Compound & Symmetry & Case & Functional & Remark & Result \\
\hline
MoCoB & I4/mcm, #140 & random solid solution & DFT-r2SCAN & - & formation energy -0.13 eV per atom \\
cubic Ca4MgAu & F-43m, #216 & V(Mg)^0 defect, Mg-rich & DFT-r2SCAN & - & unrelaxed formation energy 1.06 eV \\
M'-type GdTaO4 & - & (010) surface plane, terminated by 2 O, with Gd beneath, from the bulk band edges & DFT-HSE06 & - & ionization potential 8.51 eV \\
TeSeO & P21/m & (10-1) surface, ending in Te over O & r2SCAN+rVV10 & - & outer atoms move out from slab middle (Te) -0.02 Å \\
hexagonal Mn2Ge & P-62m, #189 & (10-10) surface plane, Mn-terminated, with Ge, Mn and Mn2Ge beneath & DFT-r2SCAN & - & surface energy 1.59 J/m² \\
V4Ni2N & Fd-3m & - & DFT-r2SCAN & - & net magnetic moment 0.00 μB per atom \\
BaLa2O4 & Fd-3m & O vacancy & DFT-HSE06 & further charges may be stable & transition level above valence band (+2/+1) 2.70 eV; transition level below conduction band (+2/+1) 2.14 eV; transition level above valence band (+1/0) 4.00 eV; transition level below conduction band (+1/0) 0.83 eV \\
Sr2GaTaO6 & I4/m & Ho on Sr's site & r2SCAN with HSE06 band edges & further charges may be stable & zero phonon line (hole capture at charge 0) 4.68 eV; relaxation energy (hole capture at charge 0) 1.04 eV; mean phonon energy (hole capture at charge 0) 75 meV; lower bound on the Huang Rhys factor (hole capture at charge 0) 13.9; classical barrier to nonradiative capture (hole capture at charge 0) 3.16 eV; emission peak if radiative (hole capture at charge 0) 3.63 eV \\